Crystal	Space group	Functional	Crystal density [g/cm3]	Energy above the convex hull of competing phases [meV atom⁻¹]
ZrSeS2	P21/m	optB86b-vdW	4.39	59